r2SCAN gives a neutral Ag vacancy (next to 4 Ag, 5 Ba and 1 Ga) in Ba3Ag8Ga3 in P-1 (28-atom cell) a DOS within ~0.4 eV of EF of 0.471 states/eV per atom.

LDA gives neutral v_Te (next to 2 Hg, 1 Pb and 3 Sn) in Pb2Sn3HgTe6 in P-1 (36-atom simulation cell, with respect to the elemental phases) a formation energy E_f of 0.86 eV.

r2SCAN predicts that the (100) Nb8Ni surface in I4/mmm (film thickness 4.8 Å) has a γ_surf of 2.61 J/m2.

PBEsol predicts that the (11-20) Sc4Pd2AuIn surface in R-3m (film thickness 11.8 Å) has a γ_surf of 1.23 J/m2.